Calculated properties

TiAsS₄ (P2/m, #10), freestanding sheet, 2-layer-thick film; HSE06+D3(BJ) (remark: doubtful); WF 6.2 eV
Fe₅Ga (010) (C2/m, #12), 8.0 Å thick layer; DFT-HSE06; calculated band gap 0.0 eV